First-principles data

1. m-ZrO$_2$, sulfur replacing oxygen ($\mathrm{S_{O}}$), charge -1, spin 1/2, on the O site with 3 Zr at a mean 2.09 Å, about C1 symmetry, nucleus: Zr with 7 O at 2.03 to 2.32 Å, 4.0 Å from the atom with the most spin: hybrid DFT (HSE06) (remark: hardly checked against measurements for such a metal; much of the isotropic part may be the PAW potential's error; the isotropic part is numerically unsure by about 3 MHz; the orbital term is left out, and may be large; the isotropic part lacks core polarization) principal ⁹¹Zr hyperfine value (smallest in size) 2.29 MHz, principal ⁹¹Zr hyperfine value (middle in size) 3.27 MHz, principal ⁹¹Zr hyperfine value (largest in size) 5.40 MHz